First-principles data

K2Tl2Te2S (C2/m); r2SCAN+rVV10; states at Fermi level with spin-orbit coupling 0.03 per eV per atom
Ni12Sn3Ge (nickel tin germanide) (P4/mmm); r2SCAN; states at Fermi level with spin-orbit coupling 0.45 per eV per atom
La5Ru2Au2 (Cmce); r2SCAN; states at Fermi level with spin-orbit coupling 0.50 per eV per atom
HfTi3As4 (hafnium titanium arsenide) (P3m1); r2SCAN; states at Fermi level with spin-orbit coupling 0.43 per eV per atom
Pd3AuO6 (palladium gold oxide) (Cmmm); r2SCAN; states at Fermi level with spin-orbit coupling 0.26 per eV per atom
Hf12TiAl3 (P4/mmm); r2SCAN; states at Fermi level with spin-orbit coupling 0.96 per eV per atom; cohesive energy with spin-orbit coupling 5.64 eV/atom
intermetallic Ag2Ga2Sn (C2/m); r2SCAN; states at Fermi level with spin-orbit coupling 0.30 per eV per atom
intermetallic CuAu8Zn2 (C2/m); r2SCAN; states at Fermi level with spin-orbit coupling 0.27 per eV per atom
MnGaCr2Te6 (manganese gallium chromium telluride) (R3); r2SCAN+rVV10; states at Fermi level with spin-orbit coupling 0.24 per eV per atom
intermetallic BaAuBi (I41md); r2SCAN+rVV10; states at Fermi level with spin-orbit coupling 0.10 per eV per atom
PbCr4Se8 (lead chromium selenide) (R-3m); r2SCAN+rVV10; states at Fermi level with spin-orbit coupling 0.38 per eV per atom
Pd5AuP (palladium gold phosphide) (P4/mmm); r2SCAN; states at Fermi level with spin-orbit coupling 0.41 per eV per atom